Computed values

Compound & Symmetry & Case & Theory & Remark & Result \\
\hline
AuAl$_8$ & I4/mmm & - & MACE-MPA-0 (machine-learned potential) & - & Hill-averaged shear modulus G$_H$ 19.48 GPa; E$_{VRH}$ 54.34 GPa; C$_{11}$ 111.7 GPa; C$_{12}$ 77.54 GPa; C$_{13}$ 69.35 GPa; C$_{33}$ 119.3 GPa \\
Rh$_2$CoAgAl$_4$ & R$\bar{3}$m & - & PET-OMat-S (machine-learned potential) & - & Hill-averaged shear modulus G$_H$ 37.39 GPa; E$_{VRH}$ 103.8 GPa; C$_{11}$ 251.9 GPa; C$_{12}$ 125.8 GPa; C$_{13}$ 97.66 GPa; C$_{33}$ 243.9 GPa \\
NiIn$_5$ & Pmma & - & MACE-MPA-0 (machine-learned potential) & - & Hill-averaged shear modulus G$_H$ 12.04 GPa; E$_{VRH}$ 33.37 GPa; Poisson's ratio (Voigt–Reuss–Hill average) 0.385; longitudinal sound speed in the polycrystalline material 2.918 km/s; transverse elastic wave velocity in the polycrystal 1.261 km/s; Debye characteristic temperature from elastic data 148.9 K \\
Pt$_2$Ni$_3$ & I4/mmm & at the lattice parameters of Pt$_2$Ag$_3$ & SevenNet-0 (machine-learned potential) & - & Hill-averaged shear modulus G$_H$ 14.34 GPa; E$_{VRH}$ 39.84 GPa; C$_{11}$ 136.7 GPa; C$_{12}$ 10.24 GPa; C$_{13}$ 42.96 GPa; C$_{33}$ 79.72 GPa \\
Ga$_2$Al$_4$N$_3$P$_3$ & P3m1 & - & PBEsol & - & Hill-averaged shear modulus G$_H$ 56.01 GPa; E$_{VRH}$ 144.5 GPa; C$_{11}$ 187.2 GPa; C$_{12}$ 66.98 GPa; C$_{13}$ 75.59 GPa; C$_{33}$ 228.9 GPa \\
Sc2PtGa & P4/mmm & on the lattice of Sc2CoGa & r²SCAN & doubtful: differences from other cells or methods may come from unequal k-meshes, smearings or other settings & Hill-averaged shear modulus G$_H$ 48.33 GPa; E$_{VRH}$ 129.5 GPa; C$_{11}$ 186.8 GPa; C$_{12}$ 123.1 GPa; C$_{13}$ 119.3 GPa; C$_{33}$ 140.2 GPa \\
PdAgCuSe$_4$ & Imma & - & MACE-MPA-0 (machine-learned potential) & doubtful: it relaxed to a cell whose proportions differ from the given one's by over 8% & Hill-averaged shear modulus G$_H$ 9.67 GPa; E$_{VRH}$ 27.65 GPa; Poisson's ratio (Voigt–Reuss–Hill average) 0.430; longitudinal sound speed in the polycrystalline material 3.493 km/s; transverse elastic wave velocity in the polycrystal 1.225 km/s; Debye characteristic temperature from elastic data 148.3 K \\
KTlIn$_2$Cl$_4$ & P2/m & - & PBEsol & - & Hill-averaged shear modulus G$_H$ 7.02 GPa; E$_{VRH}$ 19.04 GPa; Poisson's ratio (Voigt–Reuss–Hill average) 0.356; longitudinal sound speed in the polycrystalline material 2.765 km/s; transverse elastic wave velocity in the polycrystal 1.307 km/s \\
CrFeNi$_6$ & P4/mmm & - & PET-OMat-S (machine-learned potential) & - & Hill-averaged shear modulus G$_H$ 94.73 GPa; E$_{VRH}$ 238.5 GPa; C$_{11}$ 241.7 GPa; C$_{12}$ 126.8 GPa; C$_{13}$ 126.0 GPa; C$_{33}$ 244.1 GPa \\
ScAu$_3$O$_6$ & P$\bar{1}$ & - & MACE-MPA-0+D3(BJ) (machine-learned potential) & doubtful & Hill-averaged shear modulus G$_H$ 28.12 GPa; E$_{VRH}$ 76.71 GPa; Poisson's ratio (Voigt–Reuss–Hill average) 0.364; longitudinal sound speed in the polycrystalline material 3.876 km/s; transverse elastic wave velocity in the polycrystal 1.793 km/s; Debye characteristic temperature from elastic data 250.1 K \\
CsFe$_2$P$_2$ & I4/mmm & at the lattice parameters of CsFe$_2$As$_2$ & PET-OMat-S (machine-learned potential) & - & Hill-averaged shear modulus G$_H$ 28.25 GPa; E$_{VRH}$ 64.02 GPa; C$_{11}$ 88.63 GPa; C$_{12}$ 12.66 GPa; C$_{13}$ 10.32 GPa; C$_{33}$ 38.29 GPa \\
Y$_6$Fe$_4$AgAu & I4/mmm & - & MACE-MPA-0 (machine-learned potential) & - & Hill-averaged shear modulus G$_H$ 28.77 GPa; E$_{VRH}$ 72.29 GPa; C$_{11}$ 83.65 GPa; C$_{12}$ 25.17 GPa; C$_{13}$ 34.66 GPa; C$_{33}$ 89.86 GPa \\
ZnNi5 & P-62m & - & PET-OMat-S (machine-learned potential) & - & Hill-averaged shear modulus G$_H$ 69.92 GPa; E$_{VRH}$ 185.9 GPa; total energy with respect to the Cmmm structure 21.02 meV per atom; Poisson's ratio (Voigt–Reuss–Hill average) 0.329; longitudinal sound speed in the polycrystalline material 5.558 km/s; transverse elastic wave velocity in the polycrystal 2.804 km/s \\
Pd2AuIn4 & C2/m & - & SevenNet-l3i5 (machine-learned potential) & - & Hill-averaged shear modulus G$_H$ 11.98 GPa; E$_{VRH}$ 34.08 GPa; Poisson's ratio (Voigt–Reuss–Hill average) 0.422; longitudinal sound speed in the polycrystalline material 3.111 km/s; transverse elastic wave velocity in the polycrystal 1.143 km/s; Debye characteristic temperature from elastic data 136.9 K \\
In$_2$Al$_3$AsSb$_4$ & R3m & - & PET-MAD-S 1.6 (machine-learned potential) & - & Hill-averaged shear modulus G$_H$ 24.50 GPa; E$_{VRH}$ 63.10 GPa; C$_{11}$ 87.13 GPa; C$_{12}$ 33.03 GPa; C$_{13}$ 27.53 GPa; C$_{33}$ 95.03 GPa \\
AgAuSnO$_2$ & C2/c & - & r²SCAN & - & Hill-averaged shear modulus G$_H$ 19.21 GPa; E$_{VRH}$ 52.32 GPa; Poisson's ratio (Voigt–Reuss–Hill average) 0.362; longitudinal sound speed in the polycrystalline material 3.152 km/s; transverse elastic wave velocity in the polycrystal 1.466 km/s \\
Ca2RuPtO6 & C2/m & - & PET-OMat-S (machine-learned potential) & - & Hill-averaged shear modulus G$_H$ 67.76 GPa; E$_{VRH}$ 176.8 GPa; Poisson's ratio (Voigt–Reuss–Hill average) 0.304; longitudinal sound speed in the polycrystalline material 5.977 km/s; transverse elastic wave velocity in the polycrystal 3.171 km/s; Debye characteristic temperature from elastic data 465.6 K \\
Ti$_2$GaAl$_3$ & R$\bar{3}$m & - & HSE03 & - & Hill-averaged shear modulus G$_H$ 101.3 GPa; E$_{VRH}$ 237.6 GPa; C$_{11}$ 256.2 GPa; C$_{12}$ 51.48 GPa; C$_{13}$ 54.49 GPa; C$_{33}$ 253.9 GPa \\
V$_2$CrMo & P4/mmm & - & PET-OMat-S (machine-learned potential) & - & Hill-averaged shear modulus G$_H$ 46.63 GPa; E$_{VRH}$ 130.5 GPa; C$_{11}$ 275.6 GPa; C$_{12}$ 218.8 GPa; C$_{13}$ 151.0 GPa; C$_{33}$ 348.9 GPa \\
C$_7$H$_7$NO$_3$Se & P$\bar{1}$ & - & rVV10 & - & Hill-averaged shear modulus G$_H$ 4.85 GPa; E$_{VRH}$ 13.28 GPa; Poisson's ratio (Voigt–Reuss–Hill average) 0.369 \\
Co$_3$Cu & Pmmn & - & MACE-MPA-0 (machine-learned potential) & - & Hill-averaged shear modulus G$_H$ 72.32 GPa; E$_{VRH}$ 189.3 GPa; highest Gamma-point phonon wavenumber of the calculated cell 245.5 cm-1; Poisson's ratio (Voigt–Reuss–Hill average) 0.309; longitudinal sound speed in the polycrystalline material 5.417 km/s; transverse elastic wave velocity in the polycrystal 2.848 km/s \\
V2Co3Ni3 & Pmmm & - & PET-OMat-S (machine-learned potential) & - & Hill-averaged shear modulus G$_H$ 116.0 GPa; E$_{VRH}$ 294.9 GPa; Poisson's ratio (Voigt–Reuss–Hill average) 0.271; longitudinal sound speed in the polycrystalline material 6.562 km/s; transverse elastic wave velocity in the polycrystal 3.676 km/s; Debye characteristic temperature from elastic data 547.8 K \\
TlPb2F5 & I4/mmm & on the lattice of CsPb2F5 & rev-vdW-DF2 & - & Hill-averaged shear modulus G$_H$ 10.04 GPa; E$_{VRH}$ 26.33 GPa; C$_{11}$ 85.62 GPa; C$_{12}$ 31.39 GPa; C$_{13}$ 3.45 GPa \\
CrNiSn & F-43m & - & PET-OMat-S (machine-learned potential) & not the ground state & Hill-averaged shear modulus G$_H$ 31.91 GPa; E$_{VRH}$ 83.85 GPa; C$_{11}$ 121.4 GPa; C$_{12}$ 51.93 GPa; C$_{44}$ 30.16 GPa; Poisson's ratio (Voigt–Reuss–Hill average) 0.314 \\
Hf$_5$Ru$_4$Co & P4/mmm & - & MACE-MPA-0 (machine-learned potential) & - & Hill-averaged shear modulus G$_H$ 78.79 GPa; E$_{VRH}$ 206.5 GPa; C$_{11}$ 318.7 GPa; C$_{12}$ 117.8 GPa; C$_{13}$ 116.2 GPa; C$_{33}$ 299.5 GPa \\
TiTa$_2$W$_8$ & C2/m & - & EAM (force field) & - & Hill-averaged shear modulus G$_H$ 123.3 GPa; E$_{VRH}$ 318.4 GPa; Poisson's ratio (Voigt–Reuss–Hill average) 0.291; longitudinal sound speed in the polycrystalline material 4.909 km/s; transverse elastic wave velocity in the polycrystal 2.665 km/s; Debye characteristic temperature from elastic data 348.8 K \\
AlInSe3 & R3m & - & PET-OMAD-S+D3(BJ) (machine-learned potential) & - & Hill-averaged shear modulus G$_H$ 9.76 GPa; E$_{VRH}$ 27.38 GPa; C$_{11}$ 81.39 GPa; C$_{12}$ 48.64 GPa; C$_{13}$ 23.99 GPa; C$_{33}$ 69.96 GPa \\
Cs$_4$CdZnSn$_2$ & C2/m & at the lattice parameters of Rb$_4$CdZnSn$_2$ & MACE-MPA-0 (machine-learned potential) & - & Hill-averaged shear modulus G$_H$ 6.00 GPa; E$_{VRH}$ 16.06 GPa; Poisson's ratio (Voigt–Reuss–Hill average) 0.338; longitudinal sound speed in the polycrystalline material 2.274 km/s; transverse elastic wave velocity in the polycrystal 1.125 km/s; Debye characteristic temperature from elastic data 108.6 K \\
BiSb3P4S4 & P1 & - & MACE-MPA-0+D3(BJ) (machine-learned potential) & - & Hill-averaged shear modulus G$_H$ 13.36 GPa; E$_{VRH}$ 33.61 GPa; Poisson's ratio (Voigt–Reuss–Hill average) 0.259 \\
BeCd6S7 & R3m & - & PET-OMat-S (machine-learned potential) & - & Hill-averaged shear modulus G$_H$ 12.10 GPa; E$_{VRH}$ 33.84 GPa; C$_{11}$ 65.76 GPa; C$_{12}$ 54.47 GPa; C$_{13}$ 38.77 GPa; C$_{33}$ 106.7 GPa \\
Li2CdGeSe3Te & Cm & - & MACE-MPA-0 (machine-learned potential) & - & Hill-averaged shear modulus G$_H$ 12.61 GPa; E$_{VRH}$ 32.71 GPa; Poisson's ratio (Voigt–Reuss–Hill average) 0.297; longitudinal sound speed in the polycrystalline material 3.180 km/s; transverse elastic wave velocity in the polycrystal 1.709 km/s; Debye characteristic temperature from elastic data 189.2 K \\
InAl2GaP3Sb & Imm2 & - & PET-OMat-S (machine-learned potential) & - & Hill-averaged shear modulus G$_H$ 35.03 GPa; E$_{VRH}$ 88.49 GPa; highest Gamma-point phonon wavenumber of the calculated cell 412.2 cm-1; relative energy vs. Pm ordering -0.848 meV per atom; Poisson's ratio (Voigt–Reuss–Hill average) 0.263; Vickers hardness H$_V$ from an empirical formula 5.289 GPa \\